{"compound": "Hf2 Si1", "space_group": "I4/mcm", "system": "(100) surface plane, thickness t = 6.5 Å", "method": "DFT (LDA)", "DOS near E_F (about ±0.2 eV) [states/eV per atom]": 0.812}
{"compound": "Ga1 In4", "space_group": "P-1", "method": "HISS", "calculated band gap [eV]": 0.00}
{"compound": "Ti2Si", "space_group": "P-62m", "method": "DFT-PBEsol", "formation enthalpy [eV per atom]": -0.73}
{"compound": "Ag3 Al2 Cu1", "space_group": "P4mm", "system": "(110) surface plane, thickness t = 8.6 Å", "method": "DFT (LDA)", "DOS near E_F (about ±0.2 eV) [states/eV per atom]": 0.310}
{"compound": "SrPtZn", "space_group": "Pnma", "system": "Ga substituting for Pt, 1 in 8", "method": "DFT-PBEsol", "substitutional energy [eV]": 1.33}
{"compound": "Co2 Sn1 Zr2", "system": "(100) thin film, ~11 Å thick, indexed on the ordered crystal's axes, outermost Co replaced by Mn", "method": "HISS", "magnetization M [μB/atom]": 0.68}
{"compound": "C1 Sn1 Y2", "space_group": "R-3m", "method": "PET-OMat-S (machine-learned potential)", "incompressibility [GPa]": 73}
{"compound": "Ag1 Pd2 Sb1", "space_group": "Fm-3m", "system": "(110) surface plane, thickness t = 6.8 Å", "method": "r2SCAN+SOC", "work function Φ [eV]": 4.68}